Calculated properties

- trigonal In5GaP6 (P3m1): PBEsol elastic constant C13 37.21 GPa, elastic constant C33 140.0 GPa, elastic constant C44 27.98 GPa, Poisson's ratio (Hill average) 0.289, Vickers hardness (empirical estimate) 5.087 GPa, longitudinal speed of sound in a polycrystal 4.920 km/s
- tetragonal Pt5AgP (P4/mmm): PBEsol resistivity from phonons at 300 K (in the basal plane) 15.88 μΩ cm, resistivity from phonons at 300 K (along c) 19.65 μΩ cm, electron-phonon coupling constant λ 0.443, electrons' mean free path at 300 K 6.366 nm
- InGaAsSb (P4mm), +1.5% biaxial strain in the (001) plane, other dimensions held: SevenNet-0 (machine-learned potential) energy relative to the unstrained cell 2.183 meV/atom, mean in-plane stress, positive in tension 0.835 GPa
- rhombohedral Ge7STe6 (R-3m): HSE06 calculated band gap 0.43 eV
- YCuIn5 (P4/mmm): HSE06 volume 23.4 Å³ per atom
- trigonal CaZn3SSe3 (P3m1): SCAN+rVV10 (remark: doubtful: the cell isn't fully relaxed) volume 24.1 Å³ per atom
- orthorhombic ordered Mg0.75Hg0.25O (Imm2): MACE-MPA-0 (machine-learned potential) lowest optical phonon at the zone centre (negative if imaginary) 64.10 cm⁻¹
- orthorhombic HfRh2Zn (Pmmm), same cell size and shape as TaRh2Zn: PBEsol density of states within about 0.2 eV of the Fermi level 0.299 states/eV per atom, mean Fermi velocity 6.010 10⁵ m/s, Drude plasma energy (mean over directions) 5.017 eV, resistivity times mean free path, ρλ (mean over directions) 13.98 10⁻¹⁶ Ω m²